Computed values

Formula  Space group  Functional  PDOS(E_F) of lanthanum 5d orbitals per eV per atom of La  PDOS(E_F) of lanthanum 4f orbitals per eV per atom of La  PDOS(E_F) of palladium 4d orbitals per eV per atom of Pd  PDOS(E_F) of copper 3d orbitals per eV per atom of Cu
La4PdCu  P4/mcc  DFT-r2SCAN  0.97  0.096  0.12  0.064